Computed values

[a learned potential, which relaxed it where DFT didn't] CuRh2H3 (space group Immm): V (MLIP-relaxed) = 7.84 Å³/atom, formation energy (MLIP relaxation, no DFT) = 0.058 eV per atom, energy above hull after MLIP-only relaxation = 67 meV atom⁻¹
[r2SCAN, static, by perturbation theory] Li7Ge2VO10 (space group Cm): powder average of the second-order non-linear coefficient d at zero frequency = 0.66 pm/V, static SHG d_max (parallel polarizations) = 0.91 pm/V
[HSE06 hybrid DFT] GeB4O7 (space group P21212): computed band-gap energy = 5.2 eV
[r2SCAN+rVV10] BiRbS2 (space group R-3m): total magnetic moment per atom = 0.0 μ_B/atom